DFT results

crystal & symmetry & functional & result \\
\hline
orthorhombic RbBeScSe$_3$ & Cmcm, No. 63 & r2SCAN+rVV10 & calculated E$_g$ (direct) 2.00 eV \\
monoclinic NaBaCuO$_2$ & P2/c, No. 13 & HSE & calculated E$_g$ (direct) 3.84 eV; calculated energy gap including spin-orbit interaction 3.70 eV \\
trigonal AgSb(PO$_4$)$_2$ & P-3, No. 147 & HSE & calculated E$_g$ (direct) 4.15 eV; calculated energy gap including spin-orbit interaction 4.02 eV; calculated smallest direct gap including spin–orbit coupling (SOC) 4.02 eV \\
orthorhombic SrCaHf$_2$O$_6$ & Imm2, No. 44 & HSE & calculated E$_g$ (direct) 5.76 eV; calculated energy gap including spin-orbit interaction 5.71 eV; calculated smallest direct gap including spin–orbit coupling (SOC) 5.71 eV \\